formula	system	functional	remark	in-plane IR intensity per cell (x + y) [km/mol]
hydroxylated α-cristobalite SiO2(101) (single silanols, 4.9 OH/nm²)	band of the bend of OH bonded to Si (mixed with the antisymmetric Al-O stretch of OH bonded to Al; the lower in wavenumber of 2 such; one mode per cell) at the reacting site before the step Al-O-H* + Hf(NMe2)4 → Al-O-Hf(NMe2)3* + HNMe2 (earlier: AlMe3 monomer binds at O-H and loses Me as CH4, then H2O replaces the grafted group's Me with OH, releasing CH4 (twice)), computational cell 1.6 nm² in area	PBEsol	not checked against measurements; less sure, as it couples to atoms that were held; rough, from few k-points	390